First-principles data

r²SCAN+SOC gives Ba3SrZn8Al2Sn6 (Fmm2) (remark: doubtful: it includes the strain energy of another functional's geometry) an energy of mixing from Ba2Zn4AlSn3 and Sr2Zn4AlSn3 in the P-4m2 structure of 2.478 meV/atom.
mBEEF gives tetragonal PtPd3(100) (I4/mmm, No. 139) (film 7.8 angstroms in thickness) a computed band gap of 0.00 eV.
DFT (r2SCAN) predicts that As_In⁰ (site 5 of 6) in trigonal In6N4PAs (P3m1, No. 156) (36-atom host supercell, chemical potentials taken from the elemental phases) has a formation energy of 2.55 eV.
hybrid DFT (HSE06) predicts that BaAu3Ge (P4/nmm) has a density of states within about 0.4 eV of the Fermi level of 0.343 states/eV per atom.
hybrid DFT (HSE06) gives the (110) surface of La2NSeF (C2/m) (11.4 Å film) a surface energy of 0.82 J/m2.
TM predicts that tetragonal Li2BaAs2(100) (I4/mmm, No. 139) (film 6.7 angstroms in thickness) has an electron affinity of 2.62 eV.
r²SCAN+D4 predicts that monoclinic CuZnP2O7 (C2, No. 5) has a largest spin moment on one atom of 0.740 μB.
PET-MAD-S 1.6 (machine-learned potential) predicts that Li2Cu6ZrTiTe8 (F-43m) has a transverse speed of sound in a polycrystal of 1.526 km/s and an elastic Debye temperature of 173.1 K.